First-principles data

amorphous SiO₂ with 4.1 OH/nm², MoCl5 adsorbed on a full inhibitor layer of pivalic acid (bound by tBuCOOH + OH* → C5H9O2* + H2O; 2.8 per nm²), 1.45 nm² cell / HSE06-D3(BJ)//r²SCAN+rVV10 (remark: not checked against measurements; one patch of a glass that a learned potential made; the slab has a lower form) / molecular E_ads, negative for exothermic adsorption -0.97 eV